Within r²SCAN+rVV10, the reaction O(surface) + F2(g) → 2 F(surface) + 1/2 O2(g) on (-111) surface of monoclinic HfO2, bare at first, after ligand exchange of 10.7 O per nm² at a ratio of 2 F per O (surface unit cell of 1.31 nm²) (remark: not checked against measurements; a rebuilt layer, which a real surface needn't reach) is found to have an avg. reaction energy, zero to current coverage of -4.83 eV. The reaction HF(g) → F(surface) + 1/2 H2(g) on initially bare InP(110), after adsorbing 4.1 F per nm² (1.47 nm² cell) was studied in r²SCAN+rVV10 (remark: this method missed its lab check on metals; a rebuilt layer, which a real surface needn't reach), where its avg. reaction energy, zero to current coverage equals -0.69 eV. Within rev-vdW-DF2//r²SCAN+rVV10, the reaction H2O(g) → O(surface) + H2(g) on clean Cu(110) surface after uptake of 2.8 O atoms/nm² (surface unit cell of 0.72 nm²) (remark: r2SCAN+rVV10 missed its lab check; a rebuilt layer, which a real surface needn't reach) is found to have an avg. reaction energy, zero to current coverage of 0.60 eV. The reaction 1/2 F2(g) → F(surface) on initially bare Si0.5Ge0.5(100), with buckled dimers (p(2×2)), after adsorbing 8.2 F per nm² (surface unit cell of 1.23 nm²) was studied in rev-vdW-DF2//r²SCAN+rVV10 (remark: r2SCAN+rVV10 missed its lab check on metals; a rebuilt layer, which a real surface needn't reach; one random arrangement of the alloy), where its avg. reaction energy, zero to current coverage equals -4.28 eV and its ΔE_r averaged over the coverage interval starting at 6.5 nm⁻² and ending at this coverage equals -4.42 eV. The reaction HF(g) → HF(surface, split or whole) on clean p(2×2)-reconstructed Si(100) surface with asymmetric (buckled) dimers after uptake of 0.8 HF/nm² (surface unit cell of 1.18 nm²) was studied in rev-vdW-DF2//r²SCAN+rVV10 (remark: r2SCAN+rVV10 missed its lab check on metals), where its avg. reaction energy, zero to current coverage equals -2.81 eV. The reaction OH(surface) + 1/2 F2(g) → F(surface) + 1/2 O2(g) + 1/2 H2(g) on β-phase Si3N4(0001) with 6.0 nm⁻² OH and 6.0 nm⁻² NH, with 2.0 nm⁻² OH exchanged for F (surface unit cell of 1.50 nm²) was studied in HSE06//r²SCAN+rVV10 (remark: not checked against measurements; the starting surface has a lower form), where its avg. reaction energy, zero to current coverage equals -0.71 eV. Within rev-vdW-DF2//r²SCAN+rVV10, the reaction HCl(g) → Cl(surface) + 1/2 H2(g) on Ru(0001), with a quarter layer of O in hcp hollows (2×2), after adsorbing 11.9 Cl per nm² (1.01 nm² cell) (remark: r2SCAN+rVV10 missed its lab check; a rebuilt layer, which a real surface needn't reach) is found to have an avg. reaction energy, zero to current coverage of -0.40 eV. Within HSE06//r²SCAN+rVV10, the reaction O(surface) + 2 HF(g) → 2 F(surface) + H2O(g) on a-TiO2(101) (a = anatase), initially bare, with 1.7 O per nm² each replaced by 2 F (surface unit cell of 1.16 nm²) (remark: not checked against measurements) is found to have an avg. reaction energy, zero to current coverage of -1.34 eV and a ΔE_r averaged over the coverage interval starting at 0.9 nm⁻² and ending at this coverage of -1.36 eV. The reaction Cl(g) → Cl(surface) on rearranged form of bare C54-TiSi2(001), after adsorbing 0.6 Cl per nm² (surface unit cell of 1.57 nm²) was studied in r²SCAN+rVV10 (remark: not checked against measurements; a rebuilt layer, which a real surface needn't reach), where its avg. reaction energy, zero to current coverage equals -4.23 eV. Within RPBE//r²SCAN+rVV10, the reaction 1/2 Br2(g) → Br(surface) on clean Au(100) surface after uptake of 3.0 Br atoms/nm² (surface unit cell of 1.34 nm²) (remark: r2SCAN+rVV10 missed its lab check) is found to have an avg. reaction energy, zero to current coverage of -0.77 eV and a ΔE_r averaged over the coverage interval starting at 0.7 nm⁻² and ending at this coverage of -0.76 eV. The reaction 1/2 O2(g) → O(surface) on initially clean Ge(100)-p(2×2) with buckled dimers after adsorption of 3.1 O atoms per nm² (surface unit cell of 1.28 nm²) was studied in HSE06//r²SCAN+rVV10 (remark: r2SCAN+rVV10 missed its lab check on metals; a rebuilt layer, which a real surface needn't reach), where its avg. reaction energy, zero to current coverage equals -2.44 eV and its ΔE_r averaged over the coverage interval starting at 1.6 nm⁻² and ending at this coverage equals -2.52 eV. Within rev-vdW-DF2//r²SCAN+rVV10, the reaction 1/2 Cl2(g) → Cl(surface) on Cl/ML-MoS2 at 11.5 Cl per nm² (surface unit cell of 1.40 nm²) (remark: not checked against measurements; a rebuilt layer, which a real surface needn't reach) is found to have an avg. reaction energy, zero to current coverage of 0.01 eV and a ΔE_r averaged over the coverage interval starting at 8.6 nm⁻² and ending at this coverage of -0.21 eV. The reaction H2O(g) → O(surface) + H2(g) on initially bare TiN(100), after adsorbing 16.8 O per nm² (0.71 nm² cell) was studied in rev-vdW-DF2//r²SCAN+rVV10 (remark: not checked against measurements; a rebuilt layer, which a real surface needn't reach; the slab may be too thin), where its avg. reaction energy, zero to current coverage equals -0.67 eV. Within r²SCAN+rVV10, the reaction H(g) → H(surface) on clean Pt(111) surface after uptake of 1.2 H atoms/nm² (surface unit cell of 0.80 nm²) (remark: this method missed its lab check; r2SCAN+rVV10's magnetism here may be an artefact) is found to have an avg. reaction energy, zero to current coverage of -2.93 eV. The reaction I(g) → I(surface) on clean Al(111) surface after uptake of 10.9 I atoms/nm² (surface unit cell of 0.83 nm²) was studied in RPBE//r²SCAN+rVV10 (remark: r2SCAN+rVV10 missed its lab check; a rebuilt layer, which a real surface needn't reach), where its avg. reaction energy, zero to current coverage equals -1.69 eV. The reaction HCl(g) → HCl(surface, split or whole) on initially bare MgO(100), after adsorbing 11.4 HCl per nm² (1.41 nm² cell) was studied in HSE06//r²SCAN+rVV10 (remark: not checked against measurements; a rebuilt layer, which a real surface needn't reach), where its avg. reaction energy, zero to current coverage equals -1.04 eV and its ΔE_r averaged over the coverage interval starting at 8.5 nm⁻² and ending at this coverage equals -0.76 eV.